DFT results

PBEsol ΔSCF on r²SCAN+rVV10 geometries predicts that a C atom (bonded to 2 H, C and Ru, and to Si of the surface) of intact adsorbed (2,4-dimethylpentadienyl)(ethylcyclopentadienyl)ruthenium on dried a-SiO2 with strained, exposed Si atoms and 1.4 free OH groups per nm² (adsorbate coverage of 0.69 per nm²) (remark: its lab check passed, but had no case like this; one small patch, and a learned potential made the glass; the surface is metastable, as it has a lower form) has a C 1s binding energy (referenced to the vacuum level of the adsorbate-free surface, calibrated to one measured line) of 290.96 eV.